Crystal & Space group & System & Method & Remark & Result \\
\hline
rhombohedral LaAlO3 & - & Cr atom occupying an Al lattice site, net spin 1 μB at charge +2 and 2 μB at charge +1 & HISS & - & mass-weighted structural difference ΔQ = (Σ m_i ΔR_i²)^½ between charge states +2 and +1 1.57 amu^½ Å; largest atomic displacement between the +2 and +1 charge states 0.10 Å \\
MoC & P-6m2 & Mn diffusion by exchange with a vacancy, on C's site, paired with a vacancy of C & PBEsol on r2SCAN geometries & not checked against measurements & solute–vacancy binding energy (positive = attractive) 0.28 eV \\